Calculated properties

* low-cristobalite SiO₂(101) with 4.9 NH₂ per square nanometre, etch step (*O)3Si(NH2) + HF(g) → (*O)3SiF + NH3(g) (HF replacing NH2, with a neighbouring group of the surface as the proton's relay), simulation box with 1.63 nm² in-plane area: HSE06-D3(BJ)//r²SCAN+rVV10 (remark: not checked against measurements; the surface is metastable, as it has a lower form) energy of adsorption before reaction (negative = favourable) -0.66 eV, reaction energy ΔEr (free reactants → free products) -0.75 eV, energy change on forming the adsorbed products from the separated reactants -1.04 eV, desorption energy of the gas-phase product 0.29 eV